First-principles data

1. Ga2CO (R3m): PBE theoretical band-gap energy 0.00 eV
2. ordered Si$_{0.5}$Ge$_{0.25}$Sn$_{0.25}$ (R3m, rhombohedral), (10$\bar{1}$0)-plane biaxial strain: +3%, cell clamped out of plane: LDA theoretical band-gap energy 0.00 eV
3. silver(I) nitrite (Imm2, orthorhombic): GW (G₀W₀@PBE) theoretical band-gap energy 3.03 eV
4. ZrSi$_2$O$_6$ (C2, monoclinic): PBE0@PBE theoretical band-gap energy 7.76 eV